Calculated properties

According to DFT-r2SCAN, CaPd12B4 in Im-3 has a Pd–B nearest-neighbor distance of 2.11 Å and a Ca–Pd nearest-neighbor distance of 2.90 Å.
At the DFT-r2SCAN level, BaTiPoO6 in P-31c shows a Ti–O nearest-neighbor distance of 1.97 Å, a Po–O nearest-neighbor distance of 2.05 Å and a Ba–O nearest-neighbor distance of 2.73 Å.
At the r2SCAN+rVV10 level, Na2GaAlSe4 in I-4 shows an Al–Se nearest-neighbor distance of 2.38 Å, a Ga–Se nearest-neighbor distance of 2.40 Å and a Na–Se nearest-neighbor distance of 2.87 Å.
At the r2SCAN+rVV10 level, La4BiSb2Te in P2/m shows a La–Sb nearest-neighbor distance of 3.23 Å, a La–Bi nearest-neighbor distance of 3.29 Å and a La–Te nearest-neighbor distance of 3.30 Å.
According to r2SCAN+rVV10, Ca3MgTe4 in Cmmm has a Mg–Te nearest-neighbor distance of 3.04 Å and a Ca–Te nearest-neighbor distance of 3.12 Å.
At the DFT-r2SCAN level, Al2VS4 in C2/m shows an Al–S nearest-neighbor distance of 2.34 Å and a V–S nearest-neighbor distance of 2.49 Å.
According to r2SCAN+U, NiCr2Ti3(PO4)6 in P1 has a P–O nearest-neighbor distance of 1.48 Å, a Ti–O nearest-neighbor distance of 1.86 Å, a Ni–O nearest-neighbor distance of 1.97 Å and a Cr–O nearest-neighbor distance of 2.07 Å.
At the DFT-r2SCAN level, Sr2RhSi3 in Fmmm shows a Rh–Si nearest-neighbor distance of 2.33 Å and a Sr–Si nearest-neighbor distance of 3.31 Å.
At the DFT-r2SCAN level, Sc6Ge2BiTe3 in C2/m shows a Sc–Ge nearest-neighbor distance of 2.70 Å, a Sc–Bi nearest-neighbor distance of 2.91 Å and a Sc–Te nearest-neighbor distance of 2.91 Å.
According to DFT-r2SCAN, LiB13C2 in Imma has a B–C nearest-neighbor distance of 1.41 Å, a closest B–B contact distance of 1.75 Å and a Li–B nearest-neighbor distance of 2.45 Å.
At the DFT-r2SCAN level, La2Pd3GaAs4 in P-4m2 shows a Pd–As nearest-neighbor distance of 2.48 Å, a Ga–As nearest-neighbor distance of 2.61 Å and a La–As nearest-neighbor distance of 3.28 Å.
At the DFT-r2SCAN level, La2Pt4In3Sn in P-4m2 shows a Pt–In nearest-neighbor distance of 2.60 Å, a Pt–Sn nearest-neighbor distance of 2.69 Å and a La–Pt nearest-neighbor distance of 3.41 Å.
At the DFT-r2SCAN level, PtPaO5 in C2/c shows a Pt–O nearest-neighbor distance of 1.94 Å and a Pa–O nearest-neighbor distance of 2.04 Å.
According to DFT-r2SCAN, BaLaPd2Ga2 in P-3m1 has a Pd–Ga nearest-neighbor distance of 2.59 Å, a La–Pd nearest-neighbor distance of 3.19 Å and a Ba–Ga nearest-neighbor distance of 3.51 Å.
At the DFT-r2SCAN level, TiNbCu2Ge4 in P4mm shows a Cu–Ge nearest-neighbor distance of 2.46 Å, a closest Ge–Ge contact distance of 2.59 Å, a Ti–Ge nearest-neighbor distance of 2.69 Å and a Nb–Ge nearest-neighbor distance of 2.72 Å.
According to DFT-r2SCAN, ordered ZrTe0.5Se0.5 in P4mm has a Zr–Se nearest-neighbor distance of 2.77 Å and a Zr–Te nearest-neighbor distance of 2.92 Å.
According to r2SCAN+rVV10, BaBi5 in Cmmm has a closest Bi–Bi contact distance of 3.26 Å and a Ba–Bi nearest-neighbor distance of 3.58 Å.
According to r2SCAN+rVV10, KCeNpS4 in Imma has a Np–S nearest-neighbor distance of 2.71 Å, a Ce–S nearest-neighbor distance of 2.84 Å and a K–S nearest-neighbor distance of 2.96 Å.
According to r2SCAN+U, Ba3ScMo2O9 in Cm has a Mo–O nearest-neighbor distance of 1.91 Å, a Sc–O nearest-neighbor distance of 2.02 Å and a Ba–O nearest-neighbor distance of 2.86 Å.
At the DFT-r2SCAN level, AgAu2Zn4 in R-3m shows an Au–Zn nearest-neighbor distance of 2.56 Å and an Ag–Zn nearest-neighbor distance of 2.70 Å.
According to r2SCAN+rVV10, C8H15FN6O4S in P-1 has a H–N nearest-neighbor distance of 1.01 Å, a C–H nearest-neighbor distance of 1.09 Å, a C–O nearest-neighbor distance of 1.25 Å, a C–N nearest-neighbor distance of 1.32 Å, a C–F nearest-neighbor distance of 1.35 Å and an O–S nearest-neighbor distance of 1.51 Å.
At the DFT-r2SCAN level, Zr6Zn23 in Fm-3m shows a closest Zn–Zn contact distance of 2.48 Å and a Zr–Zn nearest-neighbor distance of 2.91 Å.
At the r2SCAN+rVV10 level, FrMn5Te8 in C2/m shows a Mn–Te nearest-neighbor distance of 2.73 Å and a Fr–Te nearest-neighbor distance of 3.90 Å.
According to r2SCAN+rVV10, K3Pu2SbTe6 in C2/m has a Sb–Te nearest-neighbor distance of 3.09 Å, a Pu–Te nearest-neighbor distance of 3.15 Å and a K–Te nearest-neighbor distance of 3.49 Å.
At the r2SCAN+rVV10 level, SBT in Cmc21 shows a Ta–O nearest-neighbor distance of 1.90 Å, a Bi–O nearest-neighbor distance of 2.05 Å and a Sr–O nearest-neighbor distance of 2.51 Å.
According to DFT-r2SCAN, Au3SbS3 in R3c has an Au–S nearest-neighbor distance of 2.32 Å and a Sb–S nearest-neighbor distance of 2.53 Å.
At the DFT-r2SCAN level, silver(I) tellurate in C2/m shows a Te–O nearest-neighbor distance of 1.86 Å and an Ag–O nearest-neighbor distance of 2.22 Å.
According to DFT-r2SCAN, RaZnCm2S5 in I4/mcm has a Zn–S nearest-neighbor distance of 2.30 Å, a Cm–S nearest-neighbor distance of 2.78 Å and a Ra–S nearest-neighbor distance of 3.41 Å.
At the r2SCAN+rVV10 level, Na2PbNpCl8 in P2/m shows a Np–Cl nearest-neighbor distance of 2.61 Å, a Na–Cl nearest-neighbor distance of 2.68 Å and a Pb–Cl nearest-neighbor distance of 2.76 Å.
At the r2SCAN+U level, K3NaFe2O8 in P-3m1 shows a Fe–O nearest-neighbor distance of 1.61 Å, a Na–O nearest-neighbor distance of 2.33 Å and a K–O nearest-neighbor distance of 2.60 Å.
According to r2SCAN+U, SrAgCu2F8 in I-4 has a Cu–F nearest-neighbor distance of 1.87 Å, an Ag–F nearest-neighbor distance of 2.22 Å and a Sr–F nearest-neighbor distance of 2.36 Å.
According to r2SCAN+rVV10, RbAuPuSe3 in Cmcm has an Au–Se nearest-neighbor distance of 2.54 Å, a Pu–Se nearest-neighbor distance of 2.85 Å and a Rb–Se nearest-neighbor distance of 3.43 Å.